{"formula": "CrSn₂O₆", "sg": "P4₂/mnm", "case": "-0.8% [110] uniaxial strain", "xc": "r²SCAN", "onset energy of strong light absorption (abs. coeff. 10/μm) [eV]": 1.523, "reflectance R at λ = 589 nm [%]": 13.34, "refractive index at 589 nm": 1.996, "k (589 nm)": 0.487, "refractive index at 193 nm": 1.966, "k (193 nm)": 1.140}